DFT results

Formula, Symmetry, System, Functional, Substitutional energy [eV]
Hf2CO, R-3m, "Ta substituting for Hf, 1 in 14", MACE-MPA-0 (machine-learned potential), 1.40